DFT results

Q: What does transition-state theory on r2SCAN+rVV10 give for the reaction N-H* + MoO2Cl2 → N-MoO2Cl* + HCl on 2×1 reconstruction of Si(100) with one NH2 and one H coadsorbed on each dimer and NH2 at the same end of every dimer in a row (in-plane cell area 1.18 nm², pressure of the gas 10 Pa) (remark: this method missed its lab check on sticking probabilities; the adsorbed by-product has given its proton to another atom)?
A: The log10 of the reverse rate constant in s⁻¹ at 250 °C is 10.7.

Task: estimate the transition-state theory on HSE06-D3(BJ)//r2SCAN+rVV10 result for the reaction [C2H5O]* + Hf(NEtMe)4 → NEtMe* + [C2H5O]Hf(NEtMe)3 (Hf(NEtMe)4 = tetrakis(ethylmethylamido)hafnium) at a full inhibitor layer of ethanol (bound by EtOH + OH* → C2H5O* + H2O; 5.9 per nm²) on amorphous HfO2 film surface with an areal OH density of 6.7/nm² (in-plane cell area 1.19 nm², pressure of the gas 10 Pa) (remark: not checked against measurements; from a constrained structure, not a true saddle; one patch of a glass that a learned potential made; with estimated vibrations).
Answer: log10 of the reverse rate constant in s⁻¹ at 250 °C -10.6 and base-10 logarithm of the reactive sticking coefficient, 250 °C -32.1

Task: estimate the transition-state theory on rev-vdW-DF2//r2SCAN+rVV10 result for the reaction [O]* + Mo(cht)(CO)3 → [O]Mo(cht)(CO)2* + CO (Mo(cht)(CO)3 = tricarbonyl(cycloheptatriene)molybdenum) at a full inhibitor layer of acetic acid (bound by AcOH → C2H3O* + O* + ½ H2; 3.9 per nm²) on bare Mo(110) (1.54 nm² cell, gas at 10 Pa) (remark: not checked against measurements; a spectator ligand has slipped on or left its metal; from a constrained structure, not a true saddle; with estimated vibrations).
Answer: log10 of the reverse rate constant in s⁻¹ at 250 °C 8.8

Q: What does transition-state theory on optB88-vdW//r2SCAN+rVV10 give for the reaction O-H* + MoCl5 → O-MoCl4* + HCl at a full inhibitor layer of FC6H4NH2 (bound by FC6H4NH2 + OH* → C6H5NF* + H2O; 3.6 per nm²), less one molecule per cell, on amorphous Al2O3 film surface with an areal OH density of 7.2/nm² (in-plane cell area 1.11 nm², pressure of the gas 10 Pa) (remark: not checked against measurements; one patch of a glass that a learned potential made; other bonds change too; the slab has a lower form; with estimated vibrations)?
A: The log10 of the reverse rate constant in s⁻¹ at 400 °C is 11.9.

Task: estimate the transition-state theory on optB88-vdW//r2SCAN+rVV10 result for the reaction MoH(C5H5)2* + H2 → MoH2(C5H5)2* + H* (with that H on an atom that held the fragment) on TiN(111), with a full layer of O in the places of the next N, and H on one O in three, carrying the product of O-H* + MoCp2H2 → O-MoH(C5H5)2* + H2 (in-plane cell area 0.93 nm², pressure of the gas 10 Pa) (remark: not checked against measurements; a product has no bond to the surface, and might desorb; a structure isn't fully relaxed; other bonds change too; the precursor's own reaction is doubtful; the reference surface relaxed to a lower form).
Answer: log10 of the reverse rate constant in s⁻¹ at 250 °C -8.6

Q: What does transition-state theory on rev-vdW-DF2//r2SCAN+rVV10 give for the reaction C12H28NSi* + H2 → SiMe2(nOct)(NMe2) + H* at a full inhibitor layer of (dimethylamino)dimethyl(octyl)silane (bound by SiMe2(nOct)(NMe2) → SiC12H28N* + ½ H2; 1.3 per nm²) on bare Cu(111) (1.48 nm² cell, gas at 10 Pa) (remark: r2SCAN+rVV10 missed its lab check on layers' densities and losses; crowded by its periodic images)?
A: The log10 of the reverse rate constant in s⁻¹ at 250 °C is -0.1 and the base-10 logarithm of the reactive sticking coefficient, 250 °C is -7.4.

Q: What does transition-state theory on optB88-vdW//r2SCAN+rVV10 give for the reaction C5H14NSi* → CH2* + C4H12NSi* at a full inhibitor layer of (dimethylamino)trimethylsilane (bound by SiMe3(NMe2) → SiC5H14N* + ½ H2; 2.2 per nm²) on bare (10-10) face of ruthenium (0.92 nm² of surface per supercell) (remark: r2SCAN+rVV10 missed its lab check on layers' densities and losses; its electronic state is in doubt; r2SCAN+rVV10's magnetism here may be an artefact; the products may lie far above their lowest places; with estimated vibrations)?
A: The log10 of the reverse rate constant in s⁻¹ at 250 °C is 8.1.

Task: estimate the transition-state theory on optB88-vdW//r2SCAN+rVV10 result for the reaction Y(MeCp)3 → C18H20Y* + H* (by C-H scission; Y(MeCp)3 = tris(methylcyclopentadienyl)yttrium) on bare (110) face of tungsten (in-plane cell area 1.13 nm², pressure of the gas 10 Pa) (remark: r2SCAN+rVV10 missed its lab check on sticking probabilities; crowded by its periodic images).
Answer: log10 of the reverse rate constant in s⁻¹ at 250 °C 0.9 and base-10 logarithm of the reactive sticking coefficient, 250 °C 0.0

Task: estimate the transition-state theory on rev-vdW-DF2//r2SCAN+rVV10 result for the reaction MoO2Cl2 → MoO2Cl* + Cl* at a full inhibitor layer of bis(dimethylamino)dimethylsilane (bound by SiMe2(NMe2)2 → SiC4H12N* + C2H6N*; 1.3 per nm²), less one molecule per cell, on clean distorted cubic-phase TaN(100) (in-plane cell area 1.54 nm², pressure of the gas 10 Pa) (remark: not checked against measurements; its electronic state is in doubt; other bonds change too; the ideal slab's distortion is peculiar to this cell; with estimated vibrations).
Answer: log10 of the reverse rate constant in s⁻¹ at 400 °C 5.0

Task: estimate the transition-state theory on optB88-vdW//r2SCAN+rVV10 result for the reaction Mo(PhEt)2 → C16H19Mo* + H* (by C-H scission; Mo(PhEt)2 = bis(ethylbenzene)molybdenum) on bare (0001) face of cobalt (in-plane cell area 1.47 nm², pressure of the gas 10 Pa) (remark: r2SCAN+rVV10 missed its lab check on sticking probabilities; a higher saddle may lie on the way; a lower path may exist; with estimated vibrations).
Answer: log10 of the reverse rate constant in s⁻¹ at 250 °C 5.0

Q: What does transition-state theory on optB88-vdW//r2SCAN+rVV10 give for the reaction CCTBA → Co2(CO)5(C6H10)* + CO (CCTBA = dicobalt hexacarbonyl tert-butylacetylene) on amorphous Si3N4 with 4.3 NH2 and 4.3 NH per nm² (1.16 nm² cell, gas at 10 Pa) (remark: r2SCAN+rVV10 missed its lab check on sticking probabilities; a lower, reacted state exists; its edge-sharing tetrahedra may be unusually reactive; one patch of a glass that a learned potential made; the reference surface relaxed to a lower form; the slab has a lower form)?
A: The log10 of the reverse rate constant in s⁻¹ at 250 °C is 7.9 and the base-10 logarithm of the reactive sticking coefficient, 250 °C is -6.2.

Task: estimate the transition-state theory on optB88-vdW//r2SCAN+rVV10 result for the reaction Ru(EtCp)(dmpd) → Ru(EtCp)* + dmpd* (Ru(EtCp)(dmpd) = (2,4-dimethylpentadienyl)(ethylcyclopentadienyl)ruthenium) on bare C54-TiSi2(001) slab (in-plane cell area 1.57 nm², pressure of the gas 10 Pa) (remark: r2SCAN+rVV10 missed its lab check on sticking probabilities; a higher saddle may lie on the way; the saddle may be that of another motion; the slab has a lower form).
Answer: log10 of the reverse rate constant in s⁻¹ at 250 °C 2.8 and base-10 logarithm of the reactive sticking coefficient, 250 °C 0.0

Task: estimate the transition-state theory on optB88-vdW//r2SCAN+rVV10 result for the reaction MoCl5 → MoCl4* + Cl* at a full inhibitor layer of aniline (bound by aniline → C6H6N* + H*; 3.6 per nm²) on bare CoSi2(111), ending in a Si-Co-Si trilayer (1.10 nm² cell, gas at 10 Pa) (remark: not checked against measurements; an unconfirmed saddle; with estimated vibrations).
Answer: log10 of the reverse rate constant in s⁻¹ at 400 °C 4.5